{"formula": "InAl3P3As", "sg": "P3m1, No. 156", "xc": "r²SCAN", "lowest zone-center optical phonon frequency (negative if imaginary) [cm⁻¹]": 58.47}
{"formula": "HfTi2Fe", "sg": "Immm, No. 71", "xc": "LAK", "density of states N(E) averaged over approximately EF ± 0.2 eV [states/eV per atom]": 0.803, "mean Fermi speed [10⁵ m/s]": 2.521}
{"formula": "YScAl2N4", "sg": "C2/m", "case": "+2.4% biaxial strain in the (010) plane", "xc": "r²SCAN", "total energy per atom referenced to zero strain [meV atom⁻¹]": 13.84, "mean in-plane stress (negative in compression) [GPa]": 8.265}
{"formula": "BaInGe", "sg": "P3m1, No. 156", "xc": "PET-OMAD-S (machine-learned potential)", "volume per atom [Å3/atom]": 30.6}
{"formula": "Ba2CaSe3", "sg": "P-3m1", "xc": "GGA-PBEsol", "remark": "without LO-TO splitting", "top zone-centre optical mode [cm⁻¹]": 213}
{"formula": "Mg5S3Se2", "sg": "Cm", "xc": "HSE06", "calculated VBM–CBM gap [eV]": 3.84}
{"formula": "AgGeSb", "sg": "P2_13, No. 198", "xc": "PET-OMAD-S (machine-learned potential)", "volume per atom [Å3/atom]": 22.0}
{"formula": "Tl2HSI", "sg": "P4mm", "xc": "GGA-PBEsol", "E_form [eV/atom]": -0.41}